Simulation summary

We ran LAK on r2SCAN geometries on an O atom (bonded to 1 In, 1 Ga and 1 Zn at 1.87 to 2.05 Å) in InGaZnO4 quenched into the amorphous state at 270 K ps⁻¹ (defect-free, quenched sample 7) (remark: such values missed their lab check; a learned potential made the glass) and found that its oxygen-17 quadrupolar coupling C_Q is 5.10 MHz.